Simulation summary

When the gas-phase reaction [PbH2]2 → 2 PbH2 is calculated with r2SCAN-D4//PBE0-D3(BJ) (remark: not checked against measurements), the ΔH_298K of dissociation is 151.1 kJ mol⁻¹.
We ran PBE0-D3(BJ) on the gas-phase reaction [Au(triaz)]2 → 2 Au(triaz) (triaz: 1,3-diisopropyltriazenido) (remark: not checked against measurements) and found that its ΔH_298K of dissociation is 435.1 kJ mol⁻¹ and its molar reaction entropy Δ_rS_m at 298 K and 1 bar is 237 J/(mol K).
We ran ωB97M-V//PBE0-D3(BJ) on the gas-phase reaction [Al(OSiMe3)3]2 → 2 Al(OSiMe3)3 (remark: not checked against measurements) and found that its ΔH_298K of dissociation is 301.1 kJ mol⁻¹, its free energy change ΔG for the reaction at 298 K, 1 bar is 228 kJ mol⁻¹, its free energy change ΔG for the reaction at 500 K, 1 bar is 177 kJ mol⁻¹ and its free energy change ΔG for the reaction at 700 K, 1 bar is 127 kJ mol⁻¹.
We ran PBE0-D3(BJ) on the gas-phase reaction [B(NCO)3]2 → 2 B(NCO)3 (remark: not checked against measurements; the dimer is a loose pair) and found that its ΔH_298K of dissociation is 16.3 kJ mol⁻¹ and its molar reaction entropy Δ_rS_m at 298 K and 1 bar is 161 J/(mol K).
We ran ωB97M-V//PBE0-D3(BJ) on the gas-phase reaction Ta2I10 → 2 TaI5 (remark: not checked against measurements) and found that its dissociation enthalpy (T = 298 K) is 68.0 kJ mol⁻¹.
We ran PBE0-D3(BJ) on the gas-phase reaction [Hf(vinyl)4]2 → 2 Hf(vinyl)4 (remark: not checked against measurements) and found that its ΔH_298K of dissociation is 64.1 kJ mol⁻¹ and its molar reaction entropy Δ_rS_m at 298 K and 1 bar is 227 J/(mol K).
We ran ωB97M-V//PBE0-D3(BJ) on the gas-phase reaction [Ca(NH2)2]2 → 2 Ca(NH2)2 (remark: not checked against measurements) and found that its ΔH_298K of dissociation is 295.1 kJ mol⁻¹, its free energy change ΔG for the reaction at 298 K, 1 bar is 233 kJ mol⁻¹, its free energy change ΔG for the reaction at 500 K, 1 bar is 191 kJ mol⁻¹ and its free energy change ΔG for the reaction at 700 K, 1 bar is 151 kJ mol⁻¹.
We ran ωB97M(2)//PBE0-D3(BJ) on the gas-phase reaction [InH2F]2 → 2 InH2F (remark: not checked against measurements) and found that its ΔH_298K of dissociation is 194.3 kJ mol⁻¹.
We ran ωB97M(2)//PBE0-D3(BJ) on the gas-phase reaction [BH2(NEt2)]2 → 2 BH2(NEt2) (remark: not checked against measurements) and found that its ΔH_298K of dissociation is 87.6 kJ mol⁻¹.
We ran ωB97M(2)//PBE0-D3(BJ) on the gas-phase reaction [Sc(SMe)3]2 → 2 Sc(SMe)3 (remark: not checked against measurements) and found that its ΔH_298K of dissociation is 285.1 kJ mol⁻¹.
When the gas-phase reaction [Cd(OMe)2]2 → 2 Cd(OMe)2 is calculated with r2SCAN-D4//PBE0-D3(BJ) (remark: not checked against measurements), the ΔH_298K of dissociation is 142.8 kJ mol⁻¹.
When the gas-phase reaction [Ga(OEt)3]2 → 2 Ga(OEt)3 is calculated with ωB97M(2)//PBE0-D3(BJ) (remark: not checked against measurements), the ΔH_298K of dissociation is 208.2 kJ mol⁻¹.
We ran CCSD(T)//PBE0-D3(BJ) on the gas-phase reaction [Mg(NMe2)2]2 → 2 Mg(NMe2)2 (remark: not checked against measurements) and found that its ΔH_298K of dissociation is 258.9 kJ mol⁻¹.
We ran r2SCAN-D4//PBE0-D3(BJ) on the gas-phase reaction [Sn(OiPr)4]2 → 2 Sn(OiPr)4 (remark: not checked against measurements) and found that its ΔH_298K of dissociation is 135.2 kJ mol⁻¹.
When the gas-phase reaction Ta3F15 → 3 TaF5 is calculated with ωB97M(2)//PBE0-D3(BJ) (remark: not checked against measurements), the dissociation enthalpy (T = 298 K) is 221.6 kJ mol⁻¹.
We ran CCSD(T)//PBE0-D3(BJ) on the gas-phase reaction [AlH2Et]2 → 2 AlH2Et (remark: not checked against measurements) and found that its ΔH_298K of dissociation is 147.3 kJ mol⁻¹.